Compound  Space group  System  Method  Remark  Result
monoclinic ZrO<sub>2</sub>  -  F-Ga pair (F<sub>O</sub>–Ga<sub>Zr</sub>), charge +1, spin 1/2, on the O site with 3 Zr at a mean 2.09 Å, about C1 symmetry, nucleus: Zr with 7 O at 2.04 to 2.33 Å, 2.33 Å from the atom with the most spin  DD-PBE0 on HSE06 geometries  a lower, rearranged state exists  quadrupolar coupling constant of ⁹¹Zr -37.8 MHz; local spin population from Voronoi analysis -0.011 electrons
reaction Mo(CH3NCH2)(N(CH3)2)3* → Mo(N(CH3)2)3* + CH3NCH2* on Si-terminated Mo5Si3(110)  -  -  RPBE//rev-vdW-DF2  this method puts whole depositions too far uphill  reaction energy with each species adsorbed separately -1.30 eV
the aqueous equilibrium [In(C2H3N3)2(H2O)4]³⁺ ⇌ [In(C2H3N3)2(OH)(H2O)3]²⁺ + H⁺  -  ligand, in any protonation state: 1,2,4-triazole  ωB97M-V/SMD//B3LYP-D4 with no outer waters and a literature proton hydration energy  this method missed its lab check; the method's mean absolute error on like measurements is 4.1 log units  acidity constant pK_a at 25 °C -1.0; standard reaction free energy ΔG° at 25 °C -5.8 kJ mol⁻¹
molybdenum thermal ALD on the Mo(111) surface by alternating MoCl<sub>5</sub> and SiH<sub>4</sub> pulses  -  doses: 10 Pa for 2 s then 100 Pa for 10 s, with 5 s purges  a mean-field microkinetic model on RPBE//rev-vdW-DF2 (worse than guessing on published processes)  this model missed its lab check; some by-products' volatility is assumed; etching; that may be false, as this functional puts deposition too far uphill  net areal density of Mo atoms added per cycle at 100 °C -1.4 atoms/nm²; net areal density of Mo atoms added per cycle at 200 °C -1.9 atoms/nm²; net areal density of Mo atoms added per cycle at 300 °C -2.6 atoms/nm²; net areal density of Mo atoms added per cycle at 400 °C -130 atoms/nm²
amorphous In-Zn oxide (In:Zn = 1:2)  -  Zn atom (bonded to 4 O; 3.88 Å from the defect) at an O vacancy (charge +2; the missing O was bonded to 2 In and 2 Zn; nearest metals In at 2.4 Å, Zn at 2.5 Å, Zn at 2.7 Å, In at 2.8 Å and Zn at 2.9 Å)  LAK on r2SCAN geometries  such values missed their lab check; a learned potential made the glass; includes a lasting rearrangement of the glass  ⁶⁷Zn quadrupolar coupling constant C_Q 26.9 MHz
tetragonal Si2 W1  I4/mmm  K diffusion via vacancies, replacing silicon, with a silicon-site vacancy as its partner  RPBE on r2SCAN geometries  the same calculation in r2SCAN missed its lab check; may not be converged with the cell's size  Q at fixed vacancy concentration 0.30 eV
reaction Ru(dmbd)(CO)3* → Ru(CH3C(CH2)C(CH2)CH2)(CO)3* + H* on Al-terminated RuAl(100) precovered with 1.9 CH3CH(CH2)CH3 per nm²  -  1.61 nm² cell, dmbd: 2,3-dimethylbutadiene  harmonic transition-state theory on RPBE//rev-vdW-DF2  DFT didn't follow the whole path; may be too fast, as any rise to the separated fragments isn't counted; the reactant is unbound in this method, so this means little  log10 of the forward rate constant in s⁻¹ at 200 °C -6.7; log10 of the forward rate constant in s⁻¹ at 300 °C -3.5; log10 of the forward rate constant in s⁻¹ at 400 °C -1.2
initially adsorbate-free Al(110) slab with O added at an areal density of 4.4 nm⁻²  -  recoil ejection of AlO from the surface, AlO kicked as a unit along the outward surface normal, shared ligands included, bound by 1 Al-Al, 3 Al-O and 1 O-Al bonds, Al 0.94 Å below the topmost atom, 0.90 nm² supercell, T = 0 K, one 11.85 eV recoil trajectory  r2SCAN molecular dynamics  -  potential energy change at 108.25 fs 8.40 eV; potential energy change at 178.38 fs 9.01 eV; potential energy change at 206.05 fs 7.02 eV; potential energy change at 235.59 fs 7.39 eV; potential energy change at 259.22 fs 8.60 eV
4H-SiC  P63mc  S on C's site, 4H polytype, charge +1, spin 1/2, on the hexagonal site of C, about Cs symmetry, nucleus: C with 4 Si at 1.88 to 1.89 Å, 3.56 Å from the atom with the most spin, mean of 2 alike  PBEsol on HSE06 geometries  -  carbon-13 contact hyperfine coupling 27.3 MHz; ¹³C anisotropic hyperfine parameter b (A∥ = a + 2b) 0.14 MHz; local spin population from Voronoi analysis 0.005 electrons
C  Fd-3m  Ge on C's site next to a vacancy of C, charge 0, spin 1, about D3d symmetry, nucleus: C with 4 C at 1.51 to 1.56 Å, 1.51 Å from the atom with the most spin, mean of 12 alike  DD-PBE0 on HSE06 geometries  -  carbon-13 contact hyperfine coupling -3.27 MHz; ¹³C anisotropic hyperfine parameter b (A∥ = a + 2b) 0.82 MHz; local spin population from Voronoi analysis 0.007 electrons
β-Si<sub>3</sub>N<sub>4</sub>(0001) surface terminated with 6.0 NH<sub>2</sub> and 6.0 NH per nm²  -  band of the antisymmetric N-H stretch of weakly hydrogen-bonded NH2 bonded to Si (2 modes per cell) at the reacting site after the step N-MoF5* + NH3 → N-MoF4(NH2)* + HF (earlier: MoF6 binds at N-H and loses F as HF; one surface proton had also moved), 1.5 nm² per periodic cell  r2SCAN+rVV10  such values missed their lab check in r2SCAN+rVV10; the product may have lower forms; rough for a hydrogen-bonded group  anharmonic wavenumber estimated from a Morse potential 3444 cm^-1
amorphous Ga-Zn oxide (Ga:Zn = 1:1)  -  O vacancy holding one H (charge 0; as H on metal; the missing O was bonded to 3 Ga; nearest metals Ga at 1.6 Å, Ga at 2.0 Å, Ga at 2.1 Å, Zn at 3.2 Å and Zn at 3.3 Å)  DFT-HSE06  not checked against measurements; a learned potential made the glass; it may ionize in a larger cell  energy of charge state q minus the mean energy of states q−1 and q+1 (q is never stable when positive) 0.83 eV
CCO(ads) → C2(ads) + O(ads) on the Rh(100) surface  -  -  harmonic transition-state theory on rev-vdW-DF2  this method missed its lab check on barriers  log10 of the forward rate constant in s⁻¹ at 200 °C -14.1; log10 of the forward rate constant in s⁻¹ at 300 °C -9.5; log10 of the forward rate constant in s⁻¹ at 400 °C -6.3; log₁₀(k_−1/s⁻¹), reverse step, per site with θ = 1 for each reacting adsorbate, T = 300 °C -0.9
bulk SrF2  Fm-3m  etch reaction SrF2(s) + 2 NH3(g) → SrF2(NH3)2(g)  RPBE//r2SCAN+rVV10  only r2SCAN+rVV10 has a lab check's verdict  overall reaction energy per atom removed 2.03 eV
a-InGaZnO (In:Ga:Zn = 1:2:1)  -  Zn atom (neighbours O at 1.91, 1.96, 2.04 and 2.05 Å; nearest metal Ga at 2.98 Å; 2.41 Å from the defect) at interstitial H (charge +1; as a hydroxyl; nearest metals Zn at 2.4 Å, Ga at 2.5 Å, In at 2.7 Å, Zn at 2.8 Å and Zn at 2.9 Å)  LAK on r2SCAN geometries  such values missed their lab check; a learned potential made the glass  ⁶⁷Zn quadrupolar coupling constant C_Q 27.1 MHz; quadrupole asymmetry parameter η 0.44
bare ZrN(100)  -  ordered monolayer of the carboxylic acid C13H26O2 (R-COOH → RCOO* + ½ H2, R = dodecyl), 4.77 molecules per nm², 1 per cell  rev-vdW-DF2  -  number of gauche defects in the chains 0 per cell; mean molecule–substrate bond count 2 per molecule; average distance from the adsorbate's O to the surface Zr atoms it is bonded to 2.20 angstrom
an extra Mo atom in amorphous Ge2As3Se5  -  mean over cells' lowest sites  r2SCAN+rVV10 on r2SCAN geometries  not checked against measurements; a learned potential made the glass; the guest binds to a flaw of the glass in some cells; charge or spin leaves the guest in some cells; inside a band  transition level (4+/3+) above E<sub>v</sub> -0.68 eV
tetragonal O4 Si1 Zr1  I4<sub>1</sub>/amd  Ta interstitial  DFT-HSE06  a lower state may be missing; spin-orbit coupling matters here, and is left out; less sure for a partly filled d or f shell; the host's gap may be too narrow; this method missed its lab check  triple donor level (3+/2+) above E<sub>v</sub> 3.70 eV; triple donor level (3+/2+) below E<sub>c</sub> 2.75 eV; double donor level (2+/+) above E<sub>v</sub> 4.53 eV; double donor level (2+/+) below E<sub>c</sub> 1.92 eV; donor level (+/0) above E<sub>v</sub> 5.14 eV; donor level (+/0) below E<sub>c</sub> 1.32 eV
initially bare TiN(100), after adding 8.4 O per nm²  -  one impact of a neutral 25 eV Ar atom, incident along the normal, on a line that passes 1.91 Å from O 0.2 Å above the top and 0.89 Å from N 2.0 Å below the top, slab at 0 K, depths below the host's highest atom, negative above it  r2SCAN molecular dynamics  one trajectory, not a mean  E<sub>kin</sub> of the slab at 39.2 fs 4.31 eV; E<sub>kin</sub> of the slab at 129 fs 8.18 eV; E<sub>kin</sub> of the slab at 208.9 fs 6.56 eV; E<sub>kin</sub> of the slab at 258.9 fs 6.71 eV; E<sub>kin</sub> of the slab at 334.5 fs 4.69 eV; E<sub>kin</sub> of the slab at 376.6 fs 4.03 eV
a-InGaZnO (In:Ga:Zn = 5:1:6)  -  O atom (bonded to 2 In and 1 Ga; 3.93 Å from the defect) at an O vacancy with one H 2.7 Å away (charge -1; as H on metal; the missing O was bonded to 1 In, 1 Ga and 1 Zn; the metals nearest to the vacant site are Ga at 1.6 Å, Zn at 1.7 Å, In at 2.3 Å, Zn at 3.2 Å and Zn at 3.7 Å)  HSE06 on r2SCAN geometries  such values missed their lab check; a learned potential made the glass; it may ionize in a larger cell; metals trap two of the electrons, and in HSE06 such forms are almost never as stable as charge +1  C_Q (e²qQ/h) of ¹⁷O 4.95 MHz
amorphous AlOF  -  ligand transfer F* + SiHCl(CH3)2 → H* + SiFCl(CH3)2, which hands H to a top Al atom (originally bonded to 4 F and 2 O), 1.39 nm² cell  r2SCAN+rVV10  not checked against measurements; includes a rearrangement after desorption; one site of one small amorphous model; the starting site has a lower form  product desorption energy -0.08 eV
Pd2Al3  P-3m1  free-standing 1.05 nm thick (11-20) film, 5 atomic layers, 300 K, current along [0001]  RPBE on rescaled r2SCAN geometries  not checked against measurements  width-normalized ballistic conductance 6.23 G₀/nm; area-normalized ballistic conductance 0.452 ×10¹⁵ S/m²; conductance per unit cross section relative to bulk in the ballistic limit 0.991; conductivity relative to bulk at the same constant relaxation time 0.775
diamond-cubic Ge  Fd-3m  interstitial B, charge -1  DFT-r2SCAN  rough, as its electronic state depends on the k-points  shortest B–Ge interatomic distance 2.01 angstrom; B–Ge stretching force constant for the nearest Ge atom 11.1 eV/Å²; separation of boron from its 2nd nearest neighbouring germanium atom 2.06 angstrom; bond-stretching force constant between boron and its 2nd closest germanium atom 8.7 eV/Å²; 3rd to 4th shortest B–Ge interatomic distance 2.15 angstrom; spring constant for stretching between boron and the 3rd to 4th closest germanium atoms 4.8 eV/Å²
Ga1 N1  -  O-vacancy pair (O<sub>N</sub>–Va<sub>Ga</sub>), total spin moment of 2 μB in the 0 charge state and 1 μB in the -1 charge state  DFT-r2SCAN  the spin is unsure; such values missed their lab check  ΔE<sub>rel</sub> at q = 0, initial geometry q = -1 0.36 eV; Huang–Rhys factor S for relaxation in charge state 0 from the geometry of charge state -1 9.0; effective phonon energy ħΩ in charge state 0, along the 0/-1 configuration coordinate 30 meV; ΔE<sub>rel</sub> at q = -1, initial geometry q = 0 0.37 eV; Huang–Rhys factor S for relaxation in charge state -1 from the geometry of charge state 0 7.9; effective phonon energy ħΩ in charge state -1, along the 0/-1 configuration coordinate 35 meV
orthorhombic N2 O1 Si2  Cmc2<sub>1</sub>  substitutional Mn impurity at the Si site, charge +1, spin 1, about C1 symmetry, nucleus: N with 1 Mn at 1.76 Å and 2 Si at 1.76 Å, 1.76 Å from the atom with the most spin, the higher in isotropic coupling's size of 2 such  PBEsol on HSE06 geometries  -  a<sub>iso</sub>(¹⁴N) -1.94 MHz; ¹⁴N anisotropic hyperfine constant b (A∥ = a + 2b) -1.59 MHz; local spin population from Voronoi analysis 0.070 electrons
bixbyite Y<sub>2</sub>O<sub>3</sub>  -  Al-vacancy pair (Al<sub>Y</sub>–Va<sub>Y</sub>), charge state -3, on the Y site with 6 O neighbors at 2.28 Å and the Y site with 6 O neighbors at 2.25–2.33 Å  DFT-r2SCAN  -  avg. Bader charge (2 O sites, 1.6 Å from defect center) -1.54 e; net Bader charge of one yttrium atom located 2.8 Å from the centre of the defect 2.20 e; net Bader charge of one oxygen atom located 2.9 Å from the centre of the defect -1.55 e; net Bader charge of one yttrium atom located 3.0 Å from the centre of the defect 2.20 e; net Bader charge of one oxygen atom located 3.0 Å from the centre of the defect -1.43 e; net Bader charge of one oxygen atom located 3.2 Å from the centre of the defect -1.42 e
InGaZnO<sub>4</sub> quenched into the amorphous state at 3 K ps⁻¹  -  O atom (bonded to 1 In, 1 Ga and 2 Zn; to 2 In, 1 Ga and 1 Zn without the defect; 2.62 Å from the defect) at an O vacancy holding two H (charge 0; as two H on metals; the missing O was bonded to 2 In and 2 Zn; nearest metals In at 2.0 Å, Zn at 2.0 Å, Zn at 2.2 Å, In at 2.7 Å and Ga at 3.3 Å)  HSE06 on r2SCAN geometries  such values missed their lab check; a learned potential made the glass  C_Q (e²qQ/h) of ¹⁷O 3.93 MHz
alpha-AlF<sub>3</sub> (01-12), 6-fold coordinated site  -  ligand transfer F* + HCOOH → HCOO* + HF, which hands HCOO to a top Al atom (originally bonded to 6 F), 1.92 nm² slab cell  r2SCAN+rVV10  -  ΔZPE_ads (before reaction) 0.09 eV; change in zero-point energy from the separated reactants to the separated products -0.03 eV
reaction of H<sub>3</sub>O⁺(aq) with the TiO<sub>2</sub> model cluster Ti(OH)<sub>2</sub>F-OTi(OH)<sub>3</sub> that hydrolyzes the Ti–O bond  -  explicit solvation by 3 extra waters, 1 molar etchant, hydrolytic mechanism  ωB97M-V/SMD//B3LYP-D4  this method missed its lab check; the metal has fewer neighbors than in many solids, so may react far more easily than its film; the metal may hold too few waters; ωB97M-V's barriers on metals are below measured ones; forms with a further bridge, which can be much lower, were left out  ΔE‡_elec(gas) contribution to ΔG‡ (25 °C) 71.0 kJ mol⁻¹; solvation part of ΔG<sub>act</sub> (continuum model, T = 25 °C) -25.8 kJ mol⁻¹; ΔZPVE term in ΔG‡ (25 °C) 1.1 kJ mol⁻¹; thermal enthalpy term ΔH‡_therm of the Gibbs energy of activation at 25 °C -2.4 kJ mol⁻¹; −TΔ‡S (25 °C) 2.5 kJ mol⁻¹
bimolecular gas-phase exchange HfH<sub>3</sub>I + SiH<sub>4</sub> → HfH<sub>4</sub> + SiH<sub>3</sub>I  -  -  ωB97M-V//ωB97X-D3(BJ)  not checked against measurements  enthalpy change of the reaction at 298 K 125.0 kJ mol⁻¹; Gibbs free energy of reaction at 100 °C and 1 bar 125.4 kJ mol⁻¹; Gibbs free energy of reaction at 200 °C and 1 bar 125.4 kJ mol⁻¹; Gibbs free energy of reaction at 300 °C and 1 bar 125.5 kJ mol⁻¹; Gibbs free energy of reaction at 400 °C and 1 bar 125.4 kJ mol⁻¹
pre-reaction complex of the gas-phase ligand exchange In(C<sub>2</sub>H<sub>5</sub>)<sub>2</sub>(CH<sub>3</sub>) + Zn(C<sub>2</sub>H<sub>5</sub>)<sub>2</sub> → In(C<sub>2</sub>H<sub>5</sub>)<sub>3</sub> + Zn(C<sub>2</sub>H<sub>5</sub>)(CH<sub>3</sub>)  -  calculated as a singlet  ωB97X-D3(BJ)  -  S − S(separated reactants) at 298 K and 1 bar -190.4 J/(mol K); overall charge on the first reactant's atoms by Hirshfeld (stockholder) partitioning -0.08 e
atomic Cl adsorbed on Al/Cu-terminated θ-CuAl2(101)  -  -  rev-vdW-DF2  -  ΔE<sub>ZPE</sub> upon adsorption 0.03 eV; Bader net charge Q<sub>ads</sub> -0.77 e; adsorption-induced work function change at a coverage of one adsorbate per 1.41 nm² 0.11 eV; maximum harmonic vibrational wavenumber of the adsorbate 269 cm^-1